Calculated properties

Zr₂V₃Cr in R3̄m, No. 166 was studied in PBEsol, where its lowest optical phonon at the zone centre (negative if imaginary) equals 164.7 cm⁻¹.
MoSi2-type Ti₂Pd (+0.75% biaxial strain in the (110) plane) was studied in PET-MAD-S 1.6 (machine-learned potential), where its lowest optical phonon at the zone centre (negative if imaginary) equals 157.3 cm⁻¹.
Within PBEsol, CGe₂Si₇ in R3m, No. 160 is found to have a lowest optical phonon at the zone centre (negative if imaginary) of 62.94 cm⁻¹.
In₇As₂Sb₅ in R3m, No. 160 (+0.75% uniaxial strain along [11-20]) was studied in PBEsol, where its lowest optical phonon at the zone centre (negative if imaginary) equals 20.04 cm⁻¹.